Task: estimate the DFT-r2SCAN result for rock-salt LaO (No. 225) ((001) plane strained biaxially by +1.5%).
Answer: mass per unit volume 7.377 g/cm^3, mean distance to the closest neighbouring atom 2.554 Å, shortest center-to-vertex distance in the O coordination polyhedron 2.554 Å, longest O–neighbour distance in the first coordination sphere 2.613 Å and strain component in the direction normal to (001) -0.809 %

Task: estimate the DFT-r2SCAN result for Cd2Hg4SSe2Te3 (No. 1).
Answer: mass per unit volume 7.010 g/cm^3, mean distance to the closest neighbouring atom 2.666 Å, cell length a 7.327 Å, unit-cell edge length b 7.717 Å, unit-cell parameter c 7.728 Å and mean interatomic distance between sulfur and its 4 nearest neighbouring atoms 2.589 Å

Task: estimate the DFT-PBEsol result for SiTe8V4 (No. 216).
Answer: mass per unit volume 6.716 g/cm^3, mean distance to the closest neighbouring atom 2.584 Å, cell length a 10.74 Å and average first-shell bond length around the Te site 2.586 Å

Q: What does DFT-r2SCAN give for ordered Hf0.5Ti0.5MoN (No. 6)?
A: The mass per unit volume is 9.709 g/cm^3, the mean distance to the closest neighbouring atom is 2.112 Å, the cell length a is 4.787 Å, the unit-cell edge length b is 3.002 Å, the unit-cell parameter c is 5.313 Å and the β angle of the conventional unit cell is 91.31 deg.

Q: What does DFT-r2SCAN give for Al2MgO6Si (No. 148)?
A: The mass per unit volume is 3.776 g/cm^3, the mean distance to the closest neighbouring atom is 1.829 Å, the cell length a is 4.878 Å, the unit-cell parameter c is 12.95 Å and the average distance from the Al site to its 3 nearest neighbors is 1.831 Å.

Task: estimate the DFT-r2SCAN result for ordered BeSiAs0.5P1.5 (No. 5).
Answer: mass per unit volume 2.917 g/cm^3, mean distance to the closest neighbouring atom 2.203 Å, cell length a 11.52 Å, unit-cell edge length b 5.167 Å, unit-cell parameter c 5.173 Å and β angle of the conventional unit cell 116.5 deg

Q: What does DFT-r2SCAN give for CaS2TeZn2 (No. 156)?
A: The mass per unit volume is 3.818 g/cm^3, the mean distance to the closest neighbouring atom is 2.483 Å, the cell length a is 4.185 Å, the unit-cell parameter c is 10.39 Å and the average distance from the Ca site to its 4 nearest neighbors is 2.671 Å.

Q: What does DFT-r2SCAN give for rubidium cesium calcium hydride (RbCsCaH4) (No. 107)?
A: The mass per unit volume is 2.785 g/cm^3, the mean distance to the closest neighbouring atom is 2.505 Å, the cell length a is 4.539 Å, the unit-cell parameter c is 15.20 Å and the average distance from the Cs site to its 9 nearest neighbors is 3.208 Å.